Computed values

We ran DFT (PBEsol) on HfZr2TiO8 (C222, #21) (biaxial ε_∥ = -2%, (001) plane) and found that its CBM effective mass is 0.78 mₑ.